Computed values

At the r²SCAN level, an O atom (bonded to 2 In and 2 Zn; 3.58 Å from the defect) at interstitial H (charge -1; as a hydroxyl; nearest metals Zn at 2.5 Å, In at 2.6 Å, Zn at 2.6 Å, In at 3.0 Å and Zn at 3.0 Å) in low-density non-crystalline InGaZnO₄ (mass density 4.75 g/cm³) (remark: not checked against measurements; a learned potential made the glass; it may ionize in a larger cell; metals trap two of the electrons, and in HSE06 such forms are almost never as stable as charge +1; without the cell's charged background, about 0.2 eV higher per unit of positive charge; with the core hole its sign may differ) shows a ΔE_B(O 1s, initial state) with respect to the pristine-film O average of -0.24 eV and an initial-state O 1s core-level binding energy shift relative to the same atom in the defect-free structure of -0.34 eV.